DFT results

m-HfO2, Ti incorporated on the Hf sublattice adjacent to a N interstitial defect, total magnetic moment 0 μB for q = +3 and 1 μB for q = +2, metastable configuration at q = +3 | r2SCAN (remark: this method missed its lab check) | (+3/+2) level relative to the valence band maximum 0.54 eV | (+3/+2) level's depth below the conduction band minimum 4.05 eV